{"compound": "rhombohedral Cs2SnHgBr6 (10-10)", "space_group": "R-3, rhombohedral", "system": "t_film = 9.2 Å", "method": "DFT (PBEsol)", "remark": "doubtful: the cells may differ in a second way, such as a distortion that only some of them made, so their differences needn't come from the stated change", "IP [eV]": 5.76}